Computed values

[LDA] In4Bi (C2/m), (001) surface, 11.0 Å film (remark: doubtful: it includes the strain energy of another functional's geometry): surface energy = 0.54 J/m2
[HSE] SrAgTaS4 (P21/m), (100) surface, 11.8 Å film: surface energy = 0.45 J/m2